[DFT (r2SCAN)] monoclinic HfO2, substitutional tin on the hafnium site complexed with lithium at an interstitial site (Sn_Hf–Li_i), defect charge of +1 (remark: such values missed their lab check, which had only other elements): Hf 4f XPS binding energy shift from the pristine host (initial-state approximation, one atom 3.0 Å away from the defect center) = 0.16 eV, initial-state Hf 4f BE shift vs. the perfect crystal (avg. of 2 atoms, 3.4 Å from defect center) = 0.24 eV, Hf 4f XPS binding energy shift from the pristine host (initial-state approximation, one atom 3.6 Å away from the defect center) = 0.32 eV, Hf 4f XPS binding energy shift from the pristine host (initial-state approximation, one atom 3.7 Å away from the defect center) = 0.26 eV